Calculated properties

With WC, we obtain for Al$_4$Co$_3$Cu [P4/mmm, no. 123] (remark: doubtful: it includes the strain energy of another functional's geometry) a heat of formation of -0.52 eV/atom.